Calculated properties

vdW-DF-C09 predicts that ZrTiSi2 (P21/m) (+1.6% biaxial strain in the (001) plane, other dimensions held) has a calculated band gap of 0.00 eV.

r²SCAN predicts that V₂GeO₄F₂ (Pnma) (biaxially strained by -1% in the (100) plane) (remark: doubtful: the run may have ended in a false, metastable or unconverged electronic or spin state) has a calculated band gap of 0.00 eV.

HSE predicts that Pb3Zr2TiO9 (Pm) has a calculated band gap of 3.84 eV.

GGA-PBEsol predicts that manganese nickel oxide (MnNi₃O₄) (P2/m) (biaxially strained by +1% in the (001) plane) has a calculated band gap of 0.00 eV.

LDA+U predicts that barium cadmium vanadium oxide (BaCdVO₄) (I4mm) has a calculated band gap of 0.00 eV.

HSE06@PBE gives ordered In₀.₇₅Ga₀.₂₅P₀.₅As₀.₅ (Cm) (biaxially strained by +3% in the (001) plane) (remark: doubtful: the gap is so narrow that the bands may be crossed or inverted) a calculated band gap of 0.06 eV.

PBE+D4 predicts that a 2D form of antimony(III) telluride (-1% equibiaxial in-plane strain) has a calculated band gap of 0.82 eV.

HSE gives chromium(II) iodide (P2₁) (biaxially strained by +1.5% in the (010) plane) a calculated band gap of 2.32 eV.

rev-vdW-DF2 predicts that GeMgSeTe (P6̄m2) has a calculated band gap of 0.65 eV.

In experiments on Cs2AgBiBr6 (Fm-3m), the band gap is 2.19 eV (double perovskite). GGA-PBE predicts that cubic cesium silver bismuth bromide has a calculated band gap of 1.20 eV.

GGA-PBEsol gives copper antimonide (Cu₃Sb₂) (Pn3̄m) a calculated band gap of 0.00 eV.

r2SCAN0 gives TiWO5 (Pm) a calculated band gap of 3.42 eV.

GGA-PBE predicts that intermetallic WCu₅ (P6₃22) (at p = 12 GPa) has a calculated band gap of 0.00 eV.

GGA-PBE gives HfSnC2 (P3m1) a calculated band gap of 0.71 eV.

SCAN predicts that Hg₄Cr₂As₃I₃ (Pm) (spin-restricted) has a calculated band gap of 0.00 eV.

r²SCAN predicts that YGe₂SbTe₅ (P3m1) (uniaxial strain ε = +1.6% along [0001]) has a calculated band gap of 0.56 eV.

GGA-PBEsol predicts that In₃P₂Sb (C222) has a calculated band gap of 0.00 eV.

r2SCAN0 gives orthorhombic lanthanum indate (Pnma) a calculated band gap of 5.22 eV.

In experiments on AlSb (phase not stated), the band gap is 1.6 eV (indirect, conduction minimum at X). GW (G0W0 from PBEsol) predicts that wurtzite aluminum antimonide has a calculated band gap of 1.60 eV.

r²SCAN predicts that a sheet of GeBi2Te4 has a calculated band gap of 1.23 eV.

HSE06@PBE gives ordered SnGe₀.₅Si₁.₅N₄ (Pm) (biaxially strained by +2.25% in the (001) plane, cell otherwise fixed) a calculated band gap of 3.08 eV.

HSE06@PBE predicts that ordered Mg₀.₅Cd₀.₂₅Zn₀.₂₅O (P4/mmm) (biaxially strained by -1.5% in the (100) plane, cell otherwise fixed) has a calculated band gap of 1.64 eV.

HSEsol predicts that ordered SnSe₀.₂₅S₀.₂₅Te₀.₅ (P2/m) (keeping the Pb₄SeSTe₂ lattice) has a calculated band gap of 0.00 eV.

WC gives a 2D form of ordered HfSe₀.₂₅S₁.₇₅ a calculated band gap of 0.92 eV.